- Li$_{3}$W(PO$_{4}$)$_{2}$ (C2/m): r²SCAN+U mean Bader basin volume (Li) 3.2 Å³, mean Bader basin volume (W) 13.2 Å³, mean Bader basin volume (P) 2.8 Å³, mean Bader basin volume (O) 14.1 Å³
- CeNpN$_{3}$ (Pnma): r²SCAN mean Bader basin volume (Ce) 17.8 Å³, mean Bader basin volume (Np) 14.7 Å³, mean Bader basin volume (N) 13.4 Å³